{"compound": "Li31MnO8SeCl15", "space_group": "Cm, #8", "method": "DFT (r2SCAN)", "net spin moment [μB per atom]": 0.00}
{"compound": "hafnium germanate", "space_group": "I4_1/a, #88", "method": "HSEsol", "net spin moment [μB per atom]": 0.00}